formula & system & theory & shortest Si(adsorbate)-Cu(surface) bond length [Å] \\
\hline
SiCl3 on unpassivated, bare Cu(111) & adsorbed without dissociation, 1.14/nm² & vdW-DF2 & 2.33 \\